First-principles data

Crystal	System	Theory	Mean Bader charge of Ti [e]	Mean Bader charge of Hf [e]	Mean Bader charge of Zr [e]	Mean Bader charge of O [e]
polar orthorhombic (Pca21) Hf0.5Zr0.5O2 with Ti on 12.5% of the cation sites	(111) film at -2% biaxial strain, one quasi-random Hf14Zr14Ti4O64 cell	r2SCAN+rVV10	2.36	2.72	2.69	-1.33